First-principles data

Within r2SCAN+rVV10, vacancy-compensated Al-doped Hf0.25Zr0.75O2 (monoclinic, P21/c) with 12.5% Al on cation sites and 3.12% vacancies on O sites (stress-free, one quasi-random Zr21Hf7Al4O62 cell) is found to have a ⟨Z*⟩ of Al of 3.41 e, a ⟨Z*⟩ of Zr of 5.17 e, a ⟨Z*⟩ of Hf of 5.09 e and a ⟨Z*⟩ of O of -2.55 e.